Computed values

Compound; Space group; System; Method; Atomic volume [A^3/atom]
monoclinic NbVO5; Cm, monoclinic; pressure: 8 GPa; PBEsol; 12.3